DFT results

GGA-PBEsol run on Na2GeHfSe4 [P2/m], neutral Na vacancy (site 2 of 2), 32-atom cell, from the pure elements finished: energy of formation = 1.80 eV
MS0 run on monoclinic ordered ZnS0.5Se0.5 [Pm, #6], neutral vacancy on the Zn sublattice (site 2 of 6), 24-atom supercell, elemental reference states (remark: doubtful: it includes the strain energy of another functional's geometry) finished: energy of formation = 3.86 eV